Calculations on the rock-salt SrPo(001) surface (thickness t = 6.8 Å) with v2-sregTM yield an electron affinity of 2.59 eV. With WC, we obtain for the YPd2Ga(110) surface (Pnma) (thickness t = 7.6 Å) (remark: doubtful: it includes the strain energy of another functional's geometry) a surface energy per unit area of 1.44 J m⁻².